{"formula": "interstitial H near the Al2O3/Ge(001) interface", "case": "1.8 Å into the amorphous Al2O3 from interface 1, the upper (001) face of Ge against Al2O3, bonded to 1 O at charge +1, bonded to 1 O at charge -1, Fermi level at the VBM of Ge, against H2 molecules", "xc": "HSE06", "remark": "one site in one model; not checked against measurements", "formation energy (charge +1) [eV]": -1.00}